| Compound | Space group | Theory | Result |
|---|---|---|---|
| HgCa$_2$AsP | Cmc2$_1$, No. 36 | r2SCAN meta-GGA | V$_{zz}$(Hg) 13.6 ×10²¹ V/m²; Hg-site field-gradient asymmetry parameter 0.87; modulus of the mercury nuclear quadrupole coupling e²Qq/h 127 MHz; highest zero-field quadrupole resonance frequency of the Hg nuclei 71.2 MHz |
| Ir-Ag-Sn compound IrAg$_2$Sn$_8$ | P$\bar{1}$, No. 2 | r2SCAN meta-GGA | V$_{zz}$(Ir) -6.87 ×10²¹ V/m²; Ir-site field-gradient asymmetry parameter 0.59; modulus of the iridium nuclear quadrupole coupling e²Qq/h 136 MHz; highest zero-field quadrupole resonance frequency of the Ir nuclei 71.5 MHz |
| Y-Pd-Pt compound Y$_3$PdPt$_8$ | R3m, No. 160 | r2SCAN meta-GGA | V$_{zz}$(Pd) 0.25 ×10²¹ V/m²; modulus of the palladium nuclear quadrupole coupling e²Qq/h 4.06 MHz; highest zero-field quadrupole resonance frequency of the Pd nuclei 1.22 MHz |
| HgCrIrO6 | C2 | r2SCAN meta-GGA | V$_{zz}$(Ir) 7.78 ×10²¹ V/m²; Ir-site field-gradient asymmetry parameter 0.98; modulus of the iridium nuclear quadrupole coupling e²Qq/h 153 MHz; highest zero-field quadrupole resonance frequency of the Ir nuclei 88.1 MHz |
| Y-Ir-In compound Y$_2$Ir$_2$In$_3$ | C2/m, No. 12 | r2SCAN meta-GGA | V$_{zz}$(Ir) 12.3 ×10²¹ V/m²; Ir-site field-gradient asymmetry parameter 0.34; modulus of the iridium nuclear quadrupole coupling e²Qq/h 242 MHz; highest zero-field quadrupole resonance frequency of the Ir nuclei 123 MHz |
| lanthanum iridium selenide (La$_6$IrSe$_5$) | C2/m, No. 12 | r²SCAN+rVV10 | V$_{zz}$(Ir) -6.16 ×10²¹ V/m²; Ir-site field-gradient asymmetry parameter 0.45; modulus of the iridium nuclear quadrupole coupling e²Qq/h 122 MHz; highest zero-field quadrupole resonance frequency of the Ir nuclei 62.8 MHz |
| Hf-Ir-Ga compound Hf$_3$Ir$_2$Ga$_3$ | P$\bar{6}$2m, No. 189 | r2SCAN meta-GGA | V$_{zz}$(Hf) 27.2 ×10²¹ V/m²; modulus of the hafnium nuclear quadrupole coupling e²Qq/h 2213 MHz; highest zero-field quadrupole resonance frequency of the Hf nuclei 467 MHz; V$_{zz}$(Ir) 24.1 ×10²¹ V/m²; Ir-site field-gradient asymmetry parameter 0.00 |
| SrHgAs2O7 | P-1 | r2SCAN meta-GGA | V$_{zz}$(Hg) 21.1 ×10²¹ V/m²; Hg-site field-gradient asymmetry parameter 0.57 |
| Cu-Au-Zn compound Cu$_8$AuZn$_4$ | Pmm2, No. 25 | r2SCAN meta-GGA | V$_{zz}$(Au) 21.7 ×10²¹ V/m²; Au-site field-gradient asymmetry parameter 0.02; modulus of the gold nuclear quadrupole coupling e²Qq/h 287 MHz; highest zero-field quadrupole resonance frequency of the Au nuclei 143 MHz |
| Sr-Ni-Ir compound Sr$_6$NiIr | C2/m, No. 12 | r²SCAN+rVV10 | V$_{zz}$(Ir) 0.85 ×10²¹ V/m²; Ir-site field-gradient asymmetry parameter 0.02 |
| calcium iridium silicide (Ca$_2$Ir$_2$Si) | C2/c, No. 15 | r2SCAN meta-GGA | V$_{zz}$(Ir) -35.9 ×10²¹ V/m²; Ir-site field-gradient asymmetry parameter 0.51 |
| Ba-Mg-Au-In compound BaMg$_2$AuIn | I4mm, No. 107 | r2SCAN meta-GGA | V$_{zz}$(Au) -10.2 ×10²¹ V/m²; Au-site field-gradient asymmetry parameter 0.00; modulus of the gold nuclear quadrupole coupling e²Qq/h 135 MHz; highest zero-field quadrupole resonance frequency of the Au nuclei 67.4 MHz |
| CoRh2Ir | I4/mmm | r2SCAN meta-GGA | V$_{zz}$(Ir) -3.24 ×10²¹ V/m²; Ir-site field-gradient asymmetry parameter 0.27; modulus of the iridium nuclear quadrupole coupling e²Qq/h 63.9 MHz; highest zero-field quadrupole resonance frequency of the Ir nuclei 32.3 MHz |
| C$_{15}$H$_{17}$AuBrN$_5$ | P$\bar{1}$, No. 2 | r²SCAN+rVV10 | V$_{zz}$(Au) -102 ×10²¹ V/m²; Au-site field-gradient asymmetry parameter 0.06; modulus of the gold nuclear quadrupole coupling e²Qq/h 1346 MHz; highest zero-field quadrupole resonance frequency of the Au nuclei 674 MHz |
| La-Pt-Ag-Sn compound LaPtAgSn$_2$ | P4/nmm, No. 129 | r2SCAN meta-GGA | V$_{zz}$(Pt) -3.99 ×10²¹ V/m²; Pt-site field-gradient asymmetry parameter 0.00 |
| Fe-Ni-Au compound Fe$_2$NiAu | P4/mmm, No. 123 | r2SCAN meta-GGA | V$_{zz}$(Au) -5.04 ×10²¹ V/m²; Au-site field-gradient asymmetry parameter 0.00; modulus of the gold nuclear quadrupole coupling e²Qq/h 66.7 MHz; highest zero-field quadrupole resonance frequency of the Au nuclei 33.4 MHz |
| IrBr2Cl | C2/m | r²SCAN+rVV10 | V$_{zz}$(Ir) 3.35 ×10²¹ V/m²; Ir-site field-gradient asymmetry parameter 0.19; modulus of the iridium nuclear quadrupole coupling e²Qq/h 66.2 MHz; highest zero-field quadrupole resonance frequency of the Ir nuclei 33.3 MHz |
| Y2PtGa2 | C2/m | r2SCAN meta-GGA | V$_{zz}$(Pt) 21.4 ×10²¹ V/m²; Pt-site field-gradient asymmetry parameter 0.25 |
| rubidium mercury neptunium bromide (Rb$_2$HgNpBr$_6$) | R3, No. 146 | r²SCAN+U | V$_{zz}$(Hg) 1.29 ×10²¹ V/m²; Hg-site field-gradient asymmetry parameter 0.00; modulus of the mercury nuclear quadrupole coupling e²Qq/h 12.1 MHz; highest zero-field quadrupole resonance frequency of the Hg nuclei 6.05 MHz |
| Mo2Rh3Pt3 | P-6m2 | r2SCAN meta-GGA | V$_{zz}$(Pt) -4.04 ×10²¹ V/m²; Pt-site field-gradient asymmetry parameter 0.59 |
| Ba-Ag-Au compound Ba$_2$Ag$_3$Au | Fmmm, No. 69 | r2SCAN meta-GGA | V$_{zz}$(Au) 22.3 ×10²¹ V/m²; Au-site field-gradient asymmetry parameter 0.02; modulus of the gold nuclear quadrupole coupling e²Qq/h 294 MHz; highest zero-field quadrupole resonance frequency of the Au nuclei 147 MHz |
| BaPdPtAl | R3m | r2SCAN meta-GGA | V$_{zz}$(Pt) 18.1 ×10²¹ V/m²; Pt-site field-gradient asymmetry parameter 0.00 |
| monoclinic La3AuTe2 | C2/m, no. 12 | r²SCAN+rVV10 | V$_{zz}$(Au) -6.29 ×10²¹ V/m²; Au-site field-gradient asymmetry parameter 0.29; modulus of the gold nuclear quadrupole coupling e²Qq/h 83.2 MHz; highest zero-field quadrupole resonance frequency of the Au nuclei 42.2 MHz |
| Pd-Pt-In compound Pd$_4$Pt$_2$In | C2/m, No. 12 | r2SCAN meta-GGA | V$_{zz}$(Pt) 3.43 ×10²¹ V/m²; Pt-site field-gradient asymmetry parameter 0.94 |
| strontium rhodium iridium arsenide (SrRhIrAs$_2$) | I$\bar{4}$m2, No. 119 | r2SCAN meta-GGA | V$_{zz}$(Ir) 2.67 ×10²¹ V/m²; Ir-site field-gradient asymmetry parameter 0.00; modulus of the iridium nuclear quadrupole coupling e²Qq/h 52.7 MHz; highest zero-field quadrupole resonance frequency of the Ir nuclei 26.4 MHz |
| calcium gold fluoride (CaAu$_2$F$_8$) | P4/mcc, No. 124 | r2SCAN meta-GGA | V$_{zz}$(Au) -21.7 ×10²¹ V/m²; Au-site field-gradient asymmetry parameter 0.13 |
| magnesium mercury telluride (MgHgTe$_2$) | I$\bar{4}$2d, No. 122 | r²SCAN+rVV10 | V$_{zz}$(Hg) 0.28 ×10²¹ V/m²; Hg-site field-gradient asymmetry parameter 0.00 |
| silver iridium sulfide (AgIrS$_2$) | R$\bar{3}$m, No. 166 | r2SCAN meta-GGA | V$_{zz}$(Ir) 13.8 ×10²¹ V/m²; Ir-site field-gradient asymmetry parameter 0.00; modulus of the iridium nuclear quadrupole coupling e²Qq/h 273 MHz; highest zero-field quadrupole resonance frequency of the Ir nuclei 137 MHz |
| AlZnIr$_2$Mn$_2$Ti$_2$ | P$\bar{4}$m2, No. 115 | r2SCAN meta-GGA | V$_{zz}$(Mn) -0.57 ×10²¹ V/m²; V$_{zz}$(Ir) -2.95 ×10²¹ V/m²; Ir-site field-gradient asymmetry parameter 0.38 |
| Zr-Pd-Au compound ZrPd$_3$Au$_2$ | Cmmm, No. 65 | r2SCAN meta-GGA | V$_{zz}$(Au) -10.6 ×10²¹ V/m²; Au-site field-gradient asymmetry parameter 0.01 |
| Y-Ir-Pd-Sn compound Y$_3$Ir$_2$PdSn$_3$ | P$\bar{6}$2m, No. 189 | r2SCAN meta-GGA | V$_{zz}$(Ir) 43.0 ×10²¹ V/m²; Ir-site field-gradient asymmetry parameter 0.00; modulus of the iridium nuclear quadrupole coupling e²Qq/h 848 MHz; highest zero-field quadrupole resonance frequency of the Ir nuclei 424 MHz |
| Ba3Au2Sb2 | C2/m | r²SCAN+rVV10 | V$_{zz}$(Au) 39.7 ×10²¹ V/m²; Au-site field-gradient asymmetry parameter 0.06; modulus of the gold nuclear quadrupole coupling e²Qq/h 525 MHz; highest zero-field quadrupole resonance frequency of the Au nuclei 263 MHz |